Calculated properties

## surface reaction MoO2Br2(ads) + B(ads) → MoO2Br(ads) + BBr(ads) on Mo(110) bearing 23.2 preadsorbed B per nm², 1.12 nm² surface supercell
harmonic transition-state theory on optB88-vdW//rev-vdW-DF2 results
remark: the same calculation in rev-vdW-DF2 missed its lab check on clean surfaces' barriers; only an estimate, as no saddle converged; may be too fast, as any rise to the separated fragments isn't counted
log10 of the forward rate constant in site⁻¹ s⁻¹ at 200 °C and unit coverages: 11.5
log10 of the forward rate constant in site⁻¹ s⁻¹ at 300 °C and unit coverages: 11.5
log10 of the forward rate constant in site⁻¹ s⁻¹ at 400 °C and unit coverages: 11.5

## Ga2O3 in the amorphous phase, O atom (bonded to 3 Ga at 1.85 to 1.91 Å), quenched structure 2, no defects
r2SCAN with semicore states results
remark: such values missed their lab check; a learned potential made the glass
C_Q(¹⁷O): 5.38 MHz

## alpha-BeO, point defect Si_{Be}, charge state +2, free-carrier scattering neglected, defect concentration 1 × 10²⁰ cm⁻³
PBEsol (partly with r2SCAN force constants) + T-matrix and Boltzmann transport results
remark: the same calculation in r2SCAN missed its lab check on dopants that give free carriers; the defect's scattering is probably a little low; the force constants are rough
average rate of phonon scattering by defects at 3 THz from bond-stiffness changes alone: 0.14 ns⁻¹
average rate of phonon scattering by defects at 4 THz from bond-stiffness changes alone: 0.49 ns⁻¹
average rate of phonon scattering by defects at 6 THz from bond-stiffness changes alone: 2.7 ns⁻¹
average rate of phonon scattering by defects at 8 THz from bond-stiffness changes alone: 9.3 ns⁻¹
average rate of phonon scattering by defects at 12 THz from bond-stiffness changes alone: 50 ns⁻¹
average rate of phonon scattering by defects at 16 THz from bond-stiffness changes alone: 170 ns⁻¹

## non-crystalline SiO2 with 4.1 surface OH groups per square nanometer, tetrakis(ethylmethylamido)hafnium adsorbed on a full inhibitor layer of bis(dimethylamino)dimethylsilane (bound by SiMe2(NMe2)2 + H* → SiC4H12N* + C2H7N; 2.1 per nm²), 1.45 nm² surface unit cell
optB88-vdW//r2SCAN+rVV10 results
remark: not checked against measurements; one patch of a glass that a learned potential made; the slab has a lower form
molecular E_ads, negative for exothermic adsorption: -1.13 eV

## CCHCH2CCCH2CH2CO* → CCHCHCCCH2CH2CO* + H* on Ru(0001)
RPBE//rev-vdW-DF2 results
activation energy (Ea) relative to the adsorbed reactant state: 0.69 eV

## B4C (Cm), interstitial Al, in the growth that favours it most, with chemical potentials relative to the elements of -0.17 eV for Al
r2SCAN with HSE06 band edges results
remark: a lower state may be missing; an unsure finite-size correction; not checked against measurements
E_form at the VBM (q = +3): 0.62 eV

## reduced-density amorphous InGaZnO4 (ρ = 5.53 g cm⁻³), O atom (bonded to 1 In and 3 Zn; 3.54 Å from the defect) at an O vacancy (charge +2; the missing O was bonded to 1 Ga and 2 Zn; nearest metals Zn at 2.2 Å, Ga at 2.3 Å, Zn at 2.5 Å, Zn at 3.1 Å and Ga at 3.7 Å)
r²SCAN results
remark: such values missed their lab check; a learned potential made the glass
C_Q(¹⁷O): 2.74 MHz
electric field gradient asymmetry parameter: 0.48

## HCHO/(2×2)-O/Ir(111) with a quarter monolayer of fcc-site O, adsorbed as the whole molecule, 0.98 per square nanometre
rev-vdW-DF2 results
remark: not checked against measurements; at best metastable, as a reacted form is lower in r2SCAN+rVV10
adsorption energy, defined as E(adsorbate/surface) − E(surface) − E(free adsorbate): -0.82 eV

## β-Si3N4(0001) with 6.0 NH2 and 6.0 NH per nm², reaction N-AlMe2* + NH3 + NH3 → N-AlMe(NH2)* + CH4 + NH3 (co-reactant's ligand exchange; following N-H* + AlMe3 → N-AlMe2* + CH4; the grafted Al is bonded to one N and two NH2 of the surface), 1.50 nm² cell
transition-state theory on HSE06-D3(BJ)//r2SCAN+rVV10 results
remark: r2SCAN+rVV10 missed its lab check on barriers
log10 of the surface reaction rate constant in s⁻¹, starting from the adsorbed state, at 100 °C: -8.6
log10 of the surface reaction rate constant in s⁻¹, starting from the adsorbed state, at 200 °C: -4.4
log10 of the surface reaction rate constant in s⁻¹, starting from the adsorbed state, at 300 °C: -1.7
log10 of the surface reaction rate constant in s⁻¹, starting from the adsorbed state, at 400 °C: 0.2

## Zn(Me-amd) adsorbed on Cu(111), Me-amd: N,N'-dimethylacetamidinate
rev-vdW-DF2 results
net atoms-in-molecules (AIM) charge of the adsorbate: 0.03 e
work function change upon adsorption at one adsorbate per 0.9 nm²: -1.36 eV
harmonic ν_max of the adsorbate: 3066 cm^-1

## amorphous Al2O3 with 7.2 OH per nm², butyl(dimethylamino)dimethylsilane adsorbed, 2.22 nm² cell
transition-state theory on rev-vdW-DF2//r2SCAN+rVV10 results
remark: not checked against measurements; one patch of a glass that a learned potential made; the slab has a lower form
Arrhenius Ea for molecular desorption at 250 °C: 1.09 eV
log10 of the first-order rate constant for molecular desorption in s⁻¹ at 150 °C: 8.0
log10 of the first-order rate constant for molecular desorption in s⁻¹ at 250 °C: 10.5
log10 of the first-order rate constant for molecular desorption in s⁻¹ at 350 °C: 12.1

## unsupported 6-cation-layer (001) slab cleaved from ferroelectric o-ZrO2 (Pca21), polar axis: c, cell area: 27 Å², NH3 uptake: 1 per face per cell, face labels: as-cut polarization
one-shot HSE06 on r2SCAN+rVV10 orbitals and geometries results
remark: not checked against measurements; the film left that phase as it relaxed, and what it became depends on the search
surface excess energy per unit area relative to the parent crystal and gaseous NH3 at 0 K, averaged over both sides: 0.768 J/m²
relative energy ΔE taking the bulk m-phase (P21/c) and isolated NH3 at 0 K as zero: 275.6 meV per cation

## diamond cubic Si, point defect Nb_{Si}, defect charge -1, spin moment 2 μB, concentration 1·10²⁰ cm⁻³, neglecting scattering by free electrons and holes
PBEsol (partly with r2SCAN force constants) + T-matrix and Boltzmann transport results
remark: the same calculation in r2SCAN missed its lab check on dopants that give free carriers; leaves out scattering by the defect's spin or reorientation; from a small supercell, whose images affect the defect strongly
average rate of phonon scattering by defects at 1 THz from bond-stiffness changes alone: 0.36 ns⁻¹
average rate of phonon scattering by defects at 1.5 THz from bond-stiffness changes alone: 2.1 ns⁻¹
average rate of phonon scattering by defects at 2 THz from bond-stiffness changes alone: 9.0 ns⁻¹
average rate of phonon scattering by defects at 3 THz from bond-stiffness changes alone: 240 ns⁻¹
average rate of phonon scattering by defects at 4 THz from bond-stiffness changes alone: 150 ns⁻¹
average rate of phonon scattering by defects at 6 THz from bond-stiffness changes alone: 110 ns⁻¹

## amorphous mixed oxide of indium, gallium and zinc in the atomic proportions 1:3:2, O atom (bonded to 2 In and 2 Zn; 3.11 Å from the defect) at interstitial H (charge +1; as a hydroxyl; nearest metals Zn at 2.4 Å, Zn at 2.5 Å, In at 2.6 Å, Ga at 2.6 Å and In at 2.7 Å)
LAK on r2SCAN geometries results
remark: such values missed their lab check; a learned potential made the glass
C_Q(¹⁷O): 1.66 MHz

## CNH2(ads) → NH2(ads) + C(ads) on Ni(111)
rev-vdW-DF2 results
dTS(C-N), breaking bond: 2.18 angstrom
TS imaginary mode frequency with a frozen slab (absolute value): 264 cm^-1
transition-state net Bader charge of the adsorbate: -0.62 e
ΔE_ZPE‡ for the forward reaction: -0.05 eV

## gas-phase ion-pair formation e⁻ + Cu(acac) → Cu⁺ + acac⁻ + e⁻, acac: acetylacetonato
B2GP-PLYP-D3(BJ)//ωB97X-D3(BJ) results
remark: not checked against measurements
thermochemical reaction threshold ΔE(0 K): 8.55 eV

## aqueous-phase reaction of Y(OH)2(OYCl2(H2O))(H2O) with H2O2 to give YCl2(OOH)(H2O) and Y(OH)3(H2O), undissociated species, c = 1 mol/L, pure H2O as implicit solvent only
DLPNO-CCSD(T)/CBS//B3LYP-D4 plus ωB97M-V/SMD solvation results
remark: checked against only a few measurements
ΔG at 25 °C: 24.4 kJ mol⁻¹

## 4H-SiC (P6_3mc, #186), Vac_{C}–As_{Si} pair, most stable geometry for each charge state
r²SCAN results
remark: not checked against measurements
relaxation volume in charge state 0: 1.6 Å³
formation energy sensitivity to equibiaxial tensile strain in the (001) plane for the defect with charge 0, ∂E_form/∂ε: 3 meV/%
minimum ∂E_form/∂ε over orientations, uniaxial tension along [100] with lateral relaxation, charge state 0: -71 meV/%
strain derivative of the defect formation energy for uniaxial stress along [100] (tensile strain positive), charge state 0, maximum over defect orientations: 146 meV/%

## a-InGaO (In:Ga = 3:1), Ga atom (bonded to 5 O at 1.89 to 2.24 Å), quenched structure 2, no defects
r2SCAN with semicore states results
remark: such values missed their lab check; a learned potential made the glass
⁷¹Ga NMR quadrupolar coupling parameter C_Q: -16.3 MHz

## amorphous mixed oxide of indium, gallium and zinc in the atomic proportions 10:1:1, O atom (bonded to 4 In; 2.78 Å from the defect) at an O vacancy holding one H (charge +1; as H on metal; the missing O was bonded to 4 In; nearest metals In at 2.1 Å, In at 2.2 Å, In at 2.3 Å, In at 2.6 Å and In at 3.5 Å)
r²SCAN results
remark: not checked against measurements; a learned potential made the glass; without the cell's charged background, about 0.2 eV higher per unit of positive charge; with the core hole its sign may differ
initial-state ΔBE(O 1s) vs. the O mean in the defect-free film: -0.04 eV
initial-state O 1s core-level binding energy shift relative to the same atom in the defect-free structure: -0.12 eV

## pseudomorphic Ti on clean W-terminated WC(0001), 1 ML
r2SCAN+rVV10 results
work function, φ: 4.05 eV
minimum first-layer–substrate W distance: 2.72 angstrom
QTAIM (Bader) charge per atom of the first layer: 0.45 e
abs(μ_spin) per atom (Hirshfeld, top layer): 1.25 μB
d-band center of the top layer relative to the Fermi level: 1.34 eV

## defect complex V_O + 2 F near the heterointerface of an amorphous Al2O3 film on amorphous InGaZn4O7, d_int = 1.9 Å (in a-Al2O3, from interface #1)
HISS results
remark: one site in one model; not checked against measurements
total detachment energy of 2 F to free atoms at unchanged charge state 0: 12.53 eV

## wurtzite GaN (P6_3mc, #186), Vac_{Ga}–Fe_{Ga} pair, charge -3, spin 5/2, about C1 symmetry, nucleus: Fe with 4 N at 1.83 to 2.03 Å, part of the defect and with the most spin
DD-PBE0 on HSE06 geometries results
remark: transition-metal guests' couplings missed their lab check; the orbital term is left out, and may be large
isotropic hyperfine constant a of iron-57: -11.9 MHz
⁵⁷Fe dipolar hyperfine parameter A_dip (A∥ = A_iso + 2A_dip): 0.58 MHz

## ZrCl(NH2) → ZrCl + NH2 (gas phase)
CCSD(T)//ωB97X-D3(BJ) results
remark: not checked against measurements; a ground state's spin is unsure
bond dissociation energy D_0: 4.59 eV

## gas-phase reaction Mo(OiPr)4 → Mo(OiPr)3 + OiPr
PBE0-D3(BJ) results
remark: a ground state's spin is unsure
reactant Mo-O distance to the leaving group: 1.925 angstrom
total Wiberg-Mayer bond order to the leaving ligand: 0.88
relaxed force constant of the breaking bond: 321 N/m
net charge on the dissociating ligand in the undissociated reactant from Bader analysis: -0.56 e
ΔE_elec for dissociation into unrelaxed fragments: 348 kJ mol⁻¹

## hexagonal TaN (P-6m2, #187), freestanding NW (wire axis ∥ [10-10], D = 0.99 nm), 36-atom Ta18N18 repeat unit
PBEsol on rescaled r2SCAN geometries results
remark: not checked against measurements
excess energy with respect to bulk at 0 K: 1.003 eV atom⁻¹
excess energy per unit nominal surface area at 0 K: 3.71 J/m²

## amorphous MoO3 surface bearing 4.1 OH groups per square nanometer, a model of the native oxide on Mo metal, reaction Ru(EtCp)2 → C14H17Ru* + H* (by C-H scission; Ru(EtCp)2 = bis(ethylcyclopentadienyl)ruthenium), 1.46 nm² surface unit cell
r2SCAN+rVV10 results
remark: not checked against measurements; one patch of a glass that a learned potential made
reaction energy from the separated reactants to the adsorbed products: -1.27 eV

## SiO2/Si(001) (model 2), O atom (bonded to 2 Si at 1.62 to 1.63 Å with an angle of 149°; 3.3 Å from the defect's centre; 0.6 Å into the amorphous SiO2 from the interface) at a Si dangling bond (backed by three Si, a centre of the Pb family) (charge 0; spin moment 1 μB; 1.1 Å into the Si from the interface) in a stack
PBEsol ΔSCF on HSE06 geometries results
remark: atoms' shifts narrowly missed their lab check; one small model of the interface
O 1s binding-energy shift excluding final-state screening, vs. the same atom with no defect: 0.01 eV
final-state component of the O 1s CLS vs. the same atom in the defect-free cell: -0.03 eV

## non-crystalline HfO2 with 6.7 surface OH groups per square nanometer, reaction O-H* + HfCpCl3 → O-Hf(C5H5)Cl2* + HCl (HfCpCl3 = trichloro(cyclopentadienyl)hafnium), A = 1.19 nm², P = 10 Pa
transition-state theory on rev-vdW-DF2//r2SCAN+rVV10 results
remark: this method missed its lab check on sticking probabilities; from a constrained structure, not a true saddle; one patch of a glass that a learned potential made; with estimated vibrations
lg(k/s⁻¹) for the reaction starting from the adsorbed state, 250 °C: 3.6

## aqueous-phase scission of the germanium–silicon bond in GeH2(OH)-SiH3 (a molecular model for SiGe) by the F⁻ ion, associative attack at 1 molar etchant, with 3 more water molecules included explicitly
ωB97M-V/SMD//B3LYP-D4 results
remark: this method missed its lab check; the change with temperature is unreliable; ωB97M-V's barriers for Ge and SiGe are far above those from measured etch rates
Gibbs free energy barrier at 80 °C (largest rise from the reactants or any preceding minimum): 147.4 kJ mol⁻¹
log10 of the pseudo-first-order Eyring rate constant per bond in s⁻¹ at 80 °C and 1 mol/L etchant: -8.9

## decomposition of MoBr2* to MoBr* + Br* over silicon-terminated tetragonal MoSi2(112) with preadsorbed oxygen (12.1 atoms/nm²), 1.24 nm² surface supercell
harmonic transition-state theory on r2SCAN+rVV10//rev-vdW-DF2 results
remark: the same calculation in rev-vdW-DF2 missed its lab check on clean surfaces' barriers; the surface itself rearranges; a bond is so stretched that an adsorbate may be little more than its pieces; the layer has a lower arrangement that the search missed; the saddle has no imaginary mode on a rigid slab; may include a further rebuilding of the surface
log10 kf(200 °C) in s⁻¹: 3.7
log10 kf(300 °C) in s⁻¹: 5.2
log10 kf(400 °C) in s⁻¹: 6.3

## asymmetric 48.2° grain boundary (5 -7 1)/(-1 -1 1) (Σ15) in CsCl-type IrAl
PBEsol + spin-orbit coupling + Landauer transport results
remark: the same calculation in r2SCAN missed its lab check on pure metals' clean boundaries; may not be converged
resistance-area product: 8.47 fΩ m²
electron reflection coefficient R (mean), (5 -7 1) side incidence: 72.4 %
electron reflection coefficient R (mean), (-1 -1 1) side incidence: 71.6 %
Landauer conductance per unit area: 0.08503 ×10¹⁵ S/m²